According to DFT (r2SCAN), La2Ni4AlSn3 (P-4m2) has an interband ε2 (0.5 eV) of 66, an interband ε2 (0.75 eV) of 29, an interband ε2 (1 eV) of 21, an interband ε2 (1.25 eV) of 16, an interband ε2 (1.5 eV) of 15 and an interband ε2 (2 eV) of 13.

According to DFT (r2SCAN), V2CuZn (Pmma) has an interband ε2 (0.5 eV) of 75, an interband ε2 (0.75 eV) of 62, an interband ε2 (1 eV) of 47, an interband ε2 (1.25 eV) of 28, an interband ε2 (1.5 eV) of 22 and an interband ε2 (2 eV) of 19.

At the DFT (r2SCAN) level, tetragonal Y2RhIr3Si4 (P-4m2) shows a resistivity times mean free path along worst axis of 42.6 ×10⁻¹⁶ Ω m².

According to hybrid DFT (HSE06), orthorhombic Al5Sb3Po3 (Pmm2) has a calculated least direct gap of 0.86 eV, a calculated band gap with spin-orbit coupling of 0.54 eV and a calculated least direct gap with spin-orbit coupling of 0.64 eV.

According to DFT (r2SCAN), rhombohedral BaGeF6 (R-3) has a mean electron effective mass of 0.63 electron masses.

According to hybrid DFT (HSE06), triclinic KNiH9C2O10 (P-1) has a sizes of the largest moments within atomic spheres (Ni) of 1.74 μB.

According to r2SCAN + spin-orbit coupling, rhombohedral Sr6YAl(BO3)6 (R-3) has a r2SCAN gap with the coupling of 5.74 eV.

At the r2SCAN+rVV10 level, triclinic C10H22I2N10NiS2 (P-1) shows a field gradient Vzz (Ni) of -2.54 ×10²¹ V/m², a field gradient's asymmetry (Ni) of 0.62, a quadrupole coupling size (Ni) of 9.97 MHz, a highest NQR line (Ni) of 5.29 MHz, a field gradient Vzz (S) of -23.2 ×10²¹ V/m² and a field gradient's asymmetry (S) of 0.80.

According to hybrid DFT (HSE06), monoclinic C6H4N2O2S3 (P2_1/c) has a calculated least direct gap of 4.16 eV and a calculated band gap with spin-orbit coupling of 4.10 eV.

At the r2SCAN+U level, KMnCl3 (Pnma) shows a mean Bader charge (K) of 0.88 e, a mean Bader charge (Mn) of 1.47 e and a mean Bader charge (Cl) of -0.78 e.

According to hybrid DFT (HSE06), triclinic NaFe2(HPO4)(PO4) (P-1) has a sizes of the largest moments within atomic spheres (Fe) of 3.36 μB.

At the r2SCAN+rVV10 level, C10H8N6Se2Zn (Cmce) shows a hole mass (along c) of 2.9 m_e, a hole mass (along a) of 14 m_e and a hole mass (along b) of 22 m_e.